Simulation summary

| Crystal | Space group | Method | Photomask dense-line image contrast [%] | two-pitch best-focus delta of the mask [nm] |
|---|---|---|---|---|
| NbFe2B4 | Immm | Meep, on r²SCAN | 96.5 | 5.0 |